Calculated properties

| Crystal | Symmetry | Case | Functional | Remark | Electron affinity [eV] |
|---|---|---|---|---|---|
| ordered SnS<sub>0.5</sub>Se<sub>1.5</sub> | Cm | sheet, thickness of 2 layers | HSE06+D3 | doubtful | 5.0 |
| (100) GeLa<sub>2</sub>S<sub>5</sub> surface | Pbam | d<sub>slab</sub> = 3.9 Å | r²SCAN+rVV10 | - | 5.2 |
| (100) F<sub>4</sub>KMoNaO<sub>2</sub> surface | P4/nmm | d<sub>slab</sub> = 9.0 Å | BEEF-vdW | - | 5.5 |
| Li2SeI6 | R-3 | sheet, 2 layers | DFT-LDA | - | 4.8 |
| ClI<sub>2</sub>InPb | Cmcm | sheet, 1L | r²SCAN+rVV10 | - | 3.3 |
| SSe<sub>3</sub>Sn<sub>3</sub> | - | sheet | r2SCAN meta-GGA | - | 4.7 |
| (010) iron(II) pyrophosphate surface | C2/m | d<sub>slab</sub> = 12.0 Å | GGA-PBEsol | - | 4.5 |
| (010) strontium peroxide surface | C2/c | d<sub>slab</sub> = 7.6 Å | r²SCAN+rVV10 | - | 1.3 |
| (100) CaF<sub>6</sub>Mn surface | C2/m | d<sub>slab</sub> = 7.8 Å | r2SCAN meta-GGA | - | 5.9 |
| CaPS<sub>3</sub> | - | sheet | r2SCAN meta-GGA | - | 4.0 |
| scheelite-type ScVO4 | I41/a | (101) surface, 8.8 Å film | HISS | - | 3.0 |
| (110) AlO<sub>4</sub>W surface | C2/m | d<sub>slab</sub> = 9.7 Å | r2SCAN meta-GGA | - | 4.2 |